Computed values

tetragonal Pb4CdS5 (I4), (110) face, 12.9 Å film by PET-OMat-S (machine-learned potential) -> surface energy 0.2 J/m^2
HfTa2MoC4 (I-4m2), neutral Mo vacancy, 32-atom cell by PBEsol -> mean density of states in a window of roughly ±0.4 eV centred on EF 0.314 states/eV per atom
monoclinic In3GaSe2S2 (Pm) by r²SCAN+rVV10 -> computed largest energy gap near the Fermi level 1.005 eV, computed E_gap (HOMO-LUMO) 1.005 eV
orthorhombic Ti3Mo13 (Amm2), point defect Nb_Mo (site 6 of 7), 1 in 26 by r²SCAN+D3(BJ)-ATM -> substitution energy E_sub 0.0 eV
RuCo2Ni2Al5 (Cm) by HISS -> mean density of states in a window of roughly ±0.2 eV centred on EF 0.161 states/eV per atom, spin polarisation in the vicinity of the Fermi level 5.86 %, largest atomic spin magnetic moment 1.595 μB
tetragonal ScRhAu2 (I-4m2) by r2SCAN -> volume 17 Å³/atom
Ni3Ga7 (Im-3m), Pd substituting for Ni, 1 in 12 by HSE06 -> mean density of states in a window of roughly ±0.4 eV centred on EF 0.192 states/eV per atom
tetragonal Ca2ZnSn (P4/mmm), neutral point defect v_Sn, 32-atom cell by optB88-vdW -> mean density of states in a window of roughly ±0.4 eV centred on EF 0.481 states/eV per atom